Formula & Case & Method & Remark & Result \\
\hline
ligand dissociation step on Rh(100) (SiH$_{2}$OC(CF$_{3}$)(CHC(CF$_{3}$)(O))* → hfac* + SiH$_{2}$*) & hfac: hexafluoroacetylacetonate & optB88-vdW//rev-vdW-DF2 & the same calculation in rev-vdW-DF2 missed its lab check; the saddle is mainly another motion than the bond's breaking; a reactant or product has no intact minimum; further bonds break past the saddle & E$_{a}$ from the adsorbed reactant 0.04 eV \\
the reaction PF3* → PF2* + F* on Al/Ru-terminated RuAl(110) & - & r²SCAN+rVV10//rev-vdW-DF2 & the same calculation in rev-vdW-DF2 missed its lab check; the slab's lower magnetic state isn't used & E$_{a}$ from the adsorbed reactant 0.70 eV; E$_{TS}$ − E(gas-phase reactant) -1.72 eV \\